a-InGaZnO₄ (cooled at 270 K/ps) with interstitial H, sample #8 (168 atoms), Fermi level at the CBM, relative to ½H₂
functional: HSE06 (relaxed in HSE06)
remark: a learned potential made the glass; not checked against measurements
defect formation energy at the lowest-energy site, q = +1: -0.91 eV
minimum E_form over sites (q = -1, non-hydride structures omitted at q = -1): 0.69 eV